DFT results

YAsSe (#129) | r2SCAN+rVV10 | formation energy -1.67 eV/atom
Sc4Rh7Ge6 (#229) | r²SCAN | shear modulus 93 GPa | Young's modulus 235 GPa
ZrZn2Sn (#123) | r²SCAN | shear modulus 63 GPa | Young's modulus 157 GPa
Tl2BaO2 (#166) | HSE06 | calculated band gap 2.24 eV
Zr3Co (001) surface (#63) | r²SCAN | work function 2.99 eV
BaMg2Si2O7 (#15) | r²SCAN | net magnetic moment 0.00 μB/atom
Ti6Ga2C (#225), treated as non-magnetic | r²SCAN | volume 15.1 Å³/atom
Na2(BH4)Br (#160) | r²SCAN | volume 13.3 Å³/atom
silver tetrathioarsenate (#31) | r2SCAN+rVV10 | density 5.02 g/cm³ | energy above competing phases 10 meV/atom | cohesive energy 3.24 eV/atom
Ni2GaO4 (#74) | HSE06 | net magnetic moment 0.43 μB/atom
V2MnNi (#225) | r²SCAN | net magnetic moment 0.64 μB/atom
VFeSb (#194) | OFR2 | density 8.80 g/cm³ | states at Fermi level 1.05 per eV per atom
Th5AsS4 (#71) | r²SCAN | formation energy -1.95 eV/atom
LiNb6Cl19 (Pmma) | r2SCAN+rVV10 | net magnetic moment 0.00 μB/atom
CuAu-type NaBi | r2SCAN+rVV10 | net magnetic moment 0.00 μB/atom
Mn2GaSn (I4mm) | r²SCAN | formation energy -0.07 eV/atom
NaBaBS3 (P21/c), (100) surface | r2SCAN+rVV10 | surface energy 0.50 J/m2
Ag3AlF6 (C2/m) | r2SCAN+rVV10 | density 6.15 g/cm³ | energy above competing phases -3 meV/atom | cohesive energy 4.13 eV/atom
Sr16V12O39 (P1) | r2SCAN+U | formation energy -2.97 eV/atom
Sc5Hf3N8 (#166) | r²SCAN | shear modulus 182 GPa | Young's modulus 435 GPa
MgSiAsP (I212121) | derived from diffusion Monte Carlo on cohesion (with LDA's fixed nodes) and from the RPA on formation and cohesion (on r2SCAN's orbitals) | shortfall of the RPA's cohesive energy 0.13 eV per atom
pyrophanite (manganese metatitanate), transition: Néel | HSE06 fit to orders, Monte Carlo | Néel temperature by the fit to orders in HSE06 63 K; vs expt.: Néel temperature 63.5 K (ilmenite, resonance and specific heat)
TmCoO3 (Pnma), (301) surface, no spin | r2SCAN+U (remark: may be polar) | surface energy 2.10 J/m2
silicon chloride trifluoride (201) surface (#36) | r2SCAN+rVV10 | surface energy 0.11 J/m2
Fe2BiO (#141) | r²SCAN | density 7.88 g/cm³ | energy above competing phases 403 meV/atom | cohesive energy 3.93 eV/atom | states at Fermi level 0.45 per eV per atom
Zn2Sb2O7 (#227) | HSE06 | formation energy -1.34 eV/atom
Ca2Au17 (12-32) surface (#166) | r²SCAN | surface energy 0.86 J/m2
Sr2HfRuO6 (I4/m) | PBEsol+DMFT at 600 K | magnetic ions' share of the states at the poorer edge of the gap by DMFT, taken as 0 if there is no gap or a wide band sets it 74 %
MgBe2P2 (#164) | diffusion Monte Carlo on cohesion (with LDA's fixed nodes) | cohesive energy by diffusion Monte Carlo 3.55 eV per atom
ordered AgIn0.5Al0.5Te2 (#82) | r2SCAN+rVV10 | bulk modulus 47 GPa
CaBe2As2 (#164) | r²SCAN | shear modulus 55 GPa | Young's modulus 132 GPa
Na2HgGeSe4 (I-42m) | r²SCAN | shear modulus 11 GPa | Young's modulus 30 GPa